compound  space group  system  functional  remark  V/N [Å3/atom]
SeSiTh  I4/mmm, no. 139  -  r2SCAN-L  -  23.7
MnCo2Al  Fm-3m  -0.8% biaxial strain in the (001) plane  DFT-HSE06  doubtful  13.3
AuCd-type MoPt  -  -  HISS  -  14.8
YRh2NiB  P4/mmm  -  DFT-HSE06  -  13.7
Br6CsW  R-3m, no. 166  biaxial ε∥ = +3%, (0001) plane  DFT-PBEsol  -  34.7
BeHg2Se5Zn2  I-4m2, no. 119  -  PET-OMAD-S (machine-learned potential)  -  23.5
Sc2SnSe3S  Cm  -  DFT-r2SCAN  -  25.9
C3HfTi2  P3m1, no. 156  -  MACE-MPA-0 (machine-learned potential)  -  14.0
Al2AsBi3In2  Pmm2, no. 25  -  DFT (LDA)  -  31.2
AlBAs2  P-4m2  -  DFT-r2SCAN  -  18.1
Au3NbSe4  P-43m, no. 215  -  DFT (LDA)  -  26.6
GaLiMn2O4  I-42m, no. 121  -  MACE-MPA-0 (machine-learned potential)  not the ground state  12.9
Bi2CaHfO6  R3, no. 146  -  DFT-PBEsol  -  14.7
GeRuSn  F-43m, no. 216  -  DFT-r2SCAN  -  19.2
RbSbSn  P3m1, no. 156  -  PET-OMAD-S (machine-learned potential)  -  37.4
ZrRh2Cu  Fm-3m  -  r2SCAN+D3(BJ)  -  14.8